1. (001) W2MoSi6 surface (C222), film thickness 13.2 Å: MACE-MPA-0 (machine-learned potential) γ_surf 1.79 J m⁻²
2. PtPdSi2 (Pmn21), (100) surface, 7.1 Å film: DFT-PBE γ_surf 1.38 J m⁻²
3. (11-20) Li3InGa surface (R3m), film thickness 9.2 Å: DFT-PBEsol (remark: doubtful: it includes the strain energy of another functional's geometry) γ_surf 0.76 J m⁻²
4. (11-20) In5NP2As2 surface (R3m), film thickness 4.2 Å: DFT-PBE γ_surf 0.31 J m⁻²
5. (010) PdAuSn8 surface (C222), film thickness 17.4 Å: DFT-PBEsol γ_surf 0.46 J m⁻²
6. (11-20) In2AlSb3 surface (P3m1), film thickness 4.5 Å: PET-OMat-S (machine-learned potential) γ_surf 0.33 J m⁻²
7. Ga2SbBi (R3m), (11-20) surface, 4.5 Å film: PET-OMAD-S (machine-learned potential) γ_surf 0.39 J m⁻²
8. (100) Ni2InBi surface (Pmn2_1), film thickness 4.0 Å: DFT-PBEsol γ_surf 0.88 J m⁻²
9. (010) Si2GeN4 surface (P2_1/m), film thickness 6.0 Å: PBE+D3 (remark: doubtful: it includes the strain energy of another functional's geometry) γ_surf 2.51 J m⁻²
10. (10-10) NbReSi surface (P-62m), film thickness 11.8 Å: DFT-r2SCAN (remark: doubtful: it includes the strain energy of another functional's geometry) γ_surf 2.69 J m⁻²
11. (100) PtNiSi2 surface (Pmn2_1), film thickness 7.0 Å: WC (remark: doubtful: it includes the strain energy of another functional's geometry) γ_surf 1.84 J m⁻²
12. (010) Na2S surface (Pnma), film thickness 8.6 Å: DFT-PBE γ_surf 0.39 J m⁻²
13. (11-20) CoPtNi surface (P3m1), film thickness 6.6 Å: DFT-r2SCAN (remark: doubtful: it includes the strain energy of another functional's geometry) γ_surf 2.05 J m⁻²
14. (110) BaGe5 surface (Imma), film thickness 8.4 Å: rSCAN (remark: doubtful: it includes the strain energy of another functional's geometry) γ_surf 0.58 J m⁻²
15. (11-20) γ-MoC surface, film thickness 8.7 Å: PET-MAD-S 1.6 (machine-learned potential) γ_surf 3.48 J m⁻²
16. (100) TaNbC2 surface (C2/m), film thickness 15.9 Å: DFT-PBE γ_surf 3.19 J m⁻²